Computed values

crystal, space group, case, experimental value, method, remark, surface energy per unit area [J m-2]
HgZnSe2, P3m1, "(11-20) surface, 8.3 Å film", -, revPBE, doubtful: it includes the strain energy of another functional's geometry, 0.07
ilmenite-type LiNbO3, R-3, "(10-11) surface, 4.3 Å film", -, PBE, -, 0.68
(010) InLa6Mg surface, No. 8, thickness t = 9.4 Å, -, PBE, -, 0.78
(100) alpha-dicobalt silicide surface, -, thickness t = 9.8 Å, -, PET-OMat-S (machine-learned potential), -, 2.34
(010) hafnium oxide surface, No. 18, thickness t = 10.3 Å, -, PBEsol, -, 2.95
MnFeB8, P2/m, "(110) surface, 5.0 Å film", -, MACE-MPA-0 (machine-learned potential), -, 1.86
(100) ordered Ga0.5Al0.5 surface, No. 39, thickness t = 9.1 Å, -, PBEsol, doubtful: it includes the strain energy of another functional's geometry, 0.75
(100) InYN2 surface, No. 129, thickness t = 8.6 Å, -, rSCAN, doubtful: it includes the strain energy of another functional's geometry, 2.03
(0001) ilmenite-type zinc metastannate surface, -, thickness t = 4.7 Å, -, PBEsol, -, 0.44
(010) ordered Hf0.5Zr0.5O2 surface, No. 7, thickness t = 15.7 Å, -, LDA, doubtful: it includes the strain energy of another functional's geometry, 1.79
(001) body-centered tetragonal indium surface, -, thickness t = 11.2 Å, "In (I4/mmm): mean surface energy 0.674 J/m² (high temperature, near melting point)", WC, doubtful: it includes the strain energy of another functional's geometry, 0.51
(100) tetragonal zirconia surface, -, thickness t = 10.9 Å, "ZrO2 (tetragonal, P42/nmc): mean surface energy 0.9 J/m² (nanostructure, surface enthalpy, nanocrystalline samples, area from XRD crystallite size, oxide melt solution calorimetry)", PBE, "doubtful: the cells may differ in a second way, such as a distortion that only some of them made, so their differences needn't come from the stated change", 0.89
(11-20) ordered Sc0.5Al0.5N surface, No. 156, thickness t = 5.0 Å, -, SevenNet-0 (machine-learned potential), -, 1.40
(100) ZnCd2S3 surface, No. 5, thickness t = 6.0 Å, -, PET-OMat-S+D3(BJ) (machine-learned potential), -, 0.61
(11-20) ordered Sc0.25In0.25Al0.5N surface, No. 156, thickness t = 8.3 Å, -, r2SCAN, doubtful: it includes the strain energy of another functional's geometry, 1.57
(11-20) WC-type molybdenum mononitride surface, -, thickness t = 4.3 Å, -, PBE, -, 1.96
rock-salt CaO, Fm-3m, "(001) surface, 11.9 Å film", "CaO (Fm-3m): mean surface energy 1.31 J/m² (296 K, total surface energy, heat of solution)", rigid-ion Morse (force field), -, 0.81
rock-salt MgSe, Fm-3m, "(110) surface, 5.8 Å film", -, PBEsol, -, 0.95
(11-20) ordered Mg0.5Zn0.5O surface, No. 166, thickness t = 6.0 Å, -, PBE, doubtful: it includes the strain energy of another functional's geometry, 1.92
(100) AuRbI3 surface, No. 12, thickness t = 11.7 Å, -, rVV10, doubtful: it includes the strain energy of another functional's geometry, 0.23
(100) ScBaO2I surface, No. 63, thickness t = 9.1 Å, -, PBEsol, -, 1.15
zinc-blende CuCl, F-43m, "(110) surface, 9.4 Å film", -, PBEsol, -, 0.02
(10-11) hexagonal GST124 surface, No. 166, thickness t = 3.7 Å, -, PBE, -, 0.31
(001) europium telluride surface, No. 225, thickness t = 9.6 Å, -, PBEsol, -, 0.42
(010) Ta2HfC3 surface, No. 71, thickness t = 6.7 Å, -, optB88-vdW, doubtful: it includes the strain energy of another functional's geometry, 1.89
(001) silver carbonate surface, No. 11, thickness t = 9.8 Å, -, PET-OMat-S+D3(BJ) (machine-learned potential), -, 0.57
(110) Al5Ni2PtRu2 surface, No. 123, thickness t = 6.4 Å, -, PET-OMat-S (machine-learned potential), -, 1.62
(100) MoOS surface, No. 65, thickness t = 10.4 Å, -, MACE-MPA-0 (machine-learned potential), -, -0.30
(010) W3GeSi5 surface, No. 42, thickness t = 20.7 Å, -, PBEsol, doubtful: it includes the strain energy of another functional's geometry, 2.67
(11-20) WZrC2 surface, No. 187, thickness t = 4.6 Å, -, MACE-MPA-0 (machine-learned potential), -, 2.86
(11-20) Zn2MgO3 surface, No. 156, thickness t = 9.7 Å, -, PBEsol, -, 1.16
(010) ordered NiGe0.5Si0.5 surface, No. 26, thickness t = 5.6 Å, -, revPBE, doubtful: it includes the strain energy of another functional's geometry, 1.86